When CdSb2 (I4122) (+1.5% biaxial strain in the (110) plane, other dimensions held) is calculated with DFT-LDA, the N(E) within ~0.2 eV of EF is 0.148 states/eV per atom, the strain energy is 4.261 meV per atom and the mean in-plane stress σ∥ (positive = tensile) is 1.394 GPa.
We ran PBEsol0 on tetragonal Ca₄BiTe₂Br (I4/mmm, tetragonal) (pressure: 0.5 GPa) and found that its lowest zone-center optical phonon frequency (negative if imaginary) is 51.44 cm⁻¹.
When TaNi2Si2 (I4/mmm) is calculated with HSE, the lowest zone-center optical phonon frequency (negative if imaginary) is 135.6 cm⁻¹.
In experiments on GaAsO4 (P3121), the formation enthalpy is -240.6 kcal/mol (298 K). We ran GGA-PBEsol on tetragonal gallium arsenate (I4̄, tetragonal) and found that its ΔHf is -1.5 eV per atom.
When orthorhombic CaCdF₄ (Pmmn, orthorhombic) ((2,2) superlattice) is calculated with r²SCAN, the effective mass of electrons is 0.56 mₑ.
When monoclinic Mg₃Zn₃GeS₈ (C2/m, monoclinic) is calculated with DFT-LDA, the ΔHf is -0.9 eV per atom.
When tetragonal Cs₂Li₄Br₅Cl (I4̄2m, tetragonal) ([100], [001] shear strain component = +2.4%) is calculated with GGA-PBEsol, the strain energy is 0.618 meV per atom and the shearing stress (τ) is 0.293 GPa.
When CaFeOTe (P21/m) (on the lattice of CaFeOSe) is calculated with BLYP+U, the net magnetization is 0.0 Bohr magnetons per atom.
We ran DFT-LDA on orthorhombic LaInSe₂ (Amm2, orthorhombic) (in the LaInTe₂ lattice) and found that its calculated band gap is 0.0 eV.
We ran GGA-PBEsol on trigonal ScIn₃Ga₂N₆ (P3m1, trigonal) and found that its atomic volume is 14 Å^3/atom.
When rhombohedral La₄Sc (R3̄m, rhombohedral) (pressure: 1.5 GPa) is calculated with r²SCAN, the unit-cell edge length a is 3.598 angstrom, the cell length c is 43.49 angstrom, the density is 6.137 g/cm³, the avg. NN distance rNN is 3.474 angstrom, the minimum first-shell coordination distance d_min of La is 3.391 angstrom and the distance from La to its farthest first-shell neighbor is 3.698 angstrom.
When rhombohedral silver aluminum sulfide (R3̄m, rhombohedral) is calculated with GGA-PBEsol, the energy per atom referenced to the I4̄2d structure is 17.11 meV per atom.
When cubic NbOsAs (F4̄3m, cubic) is calculated with mTASK, the effective mass of electrons is 0.30 mₑ.
We ran r²SCAN on monoclinic Fr₃Cs₃H₂F₄ (C2/m, monoclinic) and found that its direction-averaged hole mass mh (harmonic mean) is 8.169 mₑ, its highest phonon frequency at q = 0 for the cell used in the calculation is 676.5 cm⁻¹ and its mixing energy relative to Fr₃HF₂ and Cs₃HF₂ in the P3̄m1 structure is 1.387 meV per atom.
We ran r²SCAN on Ca2As2O7 (P-1) and found that its ΔHf is -2.3 eV per atom.
When tetragonal zinc silicate (I4̄2m, tetragonal) is calculated with GAM, the effective mass of electrons is 0.37 mₑ.